Q: What does RPBE give for a single Rh adatom at an Cu-substituted B-type step of Rh(111), with every second edge atom replaced by Cu (remark: the adatom is metastable, as it's lower once it enters or rearranges the surface; the added element's arrangement is assumed)?
A: The energy at the lower step edge relative to the terrace is -0.718 eV.

Q: What does RPBE give for a single Cu adatom at an Ag-substituted A-type step of Cu(111), with every second edge atom replaced by Ag (remark: the added element's arrangement is assumed)?
A: The energy at the lower step edge relative to the terrace is -0.408 eV.